(0001) surface of β-Si3N4 with 6.0 OH and 6.0 NH groups per square nanometre, reaction O-H* + Ru(chd)(CO)3 → O-Ru(CO)3(chd·H)* (Ru(chd)(CO)3 = tricarbonyl(1,3-cyclohexadiene)ruthenium), 1.50 nm² periodic slab, gas held at 10 Pa / transition-state theory on HSE06-D3(BJ)//r²SCAN+rVV10 (remark: r2SCAN+rVV10 missed its lab check on sticking probabilities; a lower path may exist; the product can fall back, so it assumes a further step that takes 1 s; the slab has a lower form; with estimated vibrations) / log₁₀ of the net reaction rate per surface site (s⁻¹) at 150 °C, side reactions ignored: -14.4 / log₁₀ of the net reaction rate per surface site (s⁻¹) at 250 °C, side reactions ignored: -14.3 / log₁₀ of the net reaction rate per surface site (s⁻¹) at 350 °C, side reactions ignored: -14.3 / log₁₀ of the net reaction rate per surface site (s⁻¹) at 450 °C, side reactions ignored: -14.2
amorphous WO3 with 4.1 OH per nm² (a model of tungsten's native oxide), reaction aniline → NHPh* + H* (by N-H scission), 1.46 nm² cell, gas at 10 Pa / transition-state theory on rev-vdW-DF2//r²SCAN+rVV10 (remark: this method missed its lab check on sticking probabilities; one patch of a glass that a learned potential made; the product can fall back, so it assumes a further step that takes 1 s; with estimated vibrations) / log₁₀ of the net reaction rate per surface site (s⁻¹) at 150 °C, side reactions ignored: -10.7 / log₁₀ of the net reaction rate per surface site (s⁻¹) at 250 °C, side reactions ignored: -11.3 / log₁₀ of the net reaction rate per surface site (s⁻¹) at 350 °C, side reactions ignored: -11.7 / log₁₀ of the net reaction rate per surface site (s⁻¹) at 450 °C, side reactions ignored: -12.0
bare molybdenum(110), reaction C2H5S* → C2H5* + S* at a full inhibitor layer of ethanethiol (bound by EtSH → C2H5S* + ½ H2; 5.9 per nm²), surface cell area 1.54 nm² / transition-state theory on rev-vdW-DF2//r²SCAN+rVV10 (remark: r2SCAN+rVV10 missed its lab check on layers' densities and losses; the loss may only thin the layer; the product can fall back, so it assumes a further step that takes 1 s; the products may lie far above their lowest places) / log₁₀ of the net reaction rate per surface site (s⁻¹) at 150 °C, side reactions ignored: -2.1 / log₁₀ of the net reaction rate per surface site (s⁻¹) at 250 °C, side reactions ignored: -1.7 / log₁₀ of the net reaction rate per surface site (s⁻¹) at 350 °C, side reactions ignored: -1.4 / log₁₀ of the net reaction rate per surface site (s⁻¹) at 450 °C, side reactions ignored: -1.2
amorphous HfO2 with 6.7 OH per nm², reaction O-[C3H9Si]* + Hf(NMe2)4 → O-Hf(NMe2)3* + [C3H9Si]NMe2 (Hf(NMe2)4 = tetrakis(dimethylamido)hafnium) at a full inhibitor layer of chlorotrimethylsilane (bound by SiMe3Cl + H* → SiC3H9* + HCl; 2.5 per nm²), 1.19 nm² cell, gas at 10 Pa / transition-state theory on rev-vdW-DF2//r²SCAN+rVV10 (remark: not checked against measurements; an unconfirmed saddle; one patch of a glass that a learned potential made; other bonds change too; with estimated vibrations) / log₁₀ of the net reaction rate per surface site (s⁻¹) at 150 °C, side reactions ignored: -22.8 / log₁₀ of the net reaction rate per surface site (s⁻¹) at 250 °C, side reactions ignored: -19.9 / log₁₀ of the net reaction rate per surface site (s⁻¹) at 350 °C, side reactions ignored: -18.0
amorphous Si2N2O with surface coverages of 1.7 nm⁻² for NH2, 3.4 nm⁻² for OH and 3.4 nm⁻² for NH, reaction N-H* + GeH4 → N-GeH3* + H2, 1.18 nm² periodic slab, gas held at 10 Pa / transition-state theory on r²SCAN+rVV10 (remark: this method missed its lab check on sticking probabilities; its edge-sharing tetrahedra may be unusually reactive; one patch of a glass that a learned potential made; the slab has a lower form; with estimated vibrations) / log₁₀ of the net reaction rate per surface site (s⁻¹) at 150 °C, side reactions ignored: -18.0 / log₁₀ of the net reaction rate per surface site (s⁻¹) at 250 °C, side reactions ignored: -14.4 / log₁₀ of the net reaction rate per surface site (s⁻¹) at 350 °C, side reactions ignored: -12.0 / log₁₀ of the net reaction rate per surface site (s⁻¹) at 450 °C, side reactions ignored: -10.2
bare Ru(0001), reaction Si(OH)(OtBu)3 → Si(OH)(OtBu)2* + OtBu* (Si(OH)(OtBu)3 = tris(tert-butoxy)(hydroxy)silane), 1.01 nm² cell, gas at 10 Pa / transition-state theory on r²SCAN+rVV10 (remark: this method missed its lab check on sticking probabilities; crowded by its periodic images; the product can fall back, so it assumes a further step that takes 1 s) / log₁₀ of the net reaction rate per surface site (s⁻¹) at 150 °C, side reactions ignored: 4.2 / log₁₀ of the net reaction rate per surface site (s⁻¹) at 250 °C, side reactions ignored: 4.2 / log₁₀ of the net reaction rate per surface site (s⁻¹) at 350 °C, side reactions ignored: 4.1 / log₁₀ of the net reaction rate per surface site (s⁻¹) at 450 °C, side reactions ignored: 2.4
pristine (100) surface of TiN, reaction MoF6 → MoF5* + F*, 1.16 nm² periodic slab, gas held at 10 Pa / transition-state theory on optB88-vdW//r²SCAN+rVV10 (remark: r2SCAN+rVV10 missed its lab check on sticking probabilities; a structure isn't fully relaxed; the path was followed in a higher electronic state) / log₁₀ of the net reaction rate per surface site (s⁻¹) at 150 °C, side reactions ignored: 4.2 / log₁₀ of the net reaction rate per surface site (s⁻¹) at 250 °C, side reactions ignored: 4.2 / log₁₀ of the net reaction rate per surface site (s⁻¹) at 350 °C, side reactions ignored: 4.2 / log₁₀ of the net reaction rate per surface site (s⁻¹) at 450 °C, side reactions ignored: 4.1
amorphous TiO2 surface with an OH density of 4.1 nm⁻², reaction O-H* + Ru(dmbd)(CO)3 → O-Ru(CO)3(dmbd·H)* (Ru(dmbd)(CO)3 = tricarbonyl(2,3-dimethylbutadiene)ruthenium), 1.46 nm² periodic slab, gas held at 10 Pa / transition-state theory on r²SCAN+rVV10 (remark: this method missed its lab check on sticking probabilities; a lower path may exist; one patch of a glass that a learned potential made; the product can fall back, so it assumes a further step that takes 1 s) / log₁₀ of the net reaction rate per surface site (s⁻¹) at 150 °C, side reactions ignored: -7.8 / log₁₀ of the net reaction rate per surface site (s⁻¹) at 250 °C, side reactions ignored: -9.2 / log₁₀ of the net reaction rate per surface site (s⁻¹) at 350 °C, side reactions ignored: -10.2 / log₁₀ of the net reaction rate per surface site (s⁻¹) at 450 °C, side reactions ignored: -10.9